compound; symmetry; system; functional; result
WMo3O6; R3; temperature: 300; Boltzmann equation in r2SCAN+U; "mean phonon Γ/ω at 300 K (r2SCAN+U BTE) 1.02 %; coherence fraction κC/κL at 300 K (r2SCAN+U, BTE) 1.08 %"
Al3AuSr; I4mm; -; r2SCAN meta-GGA; "modulus of rigidity (G) 41 GPa; Young modulus 104 GPa"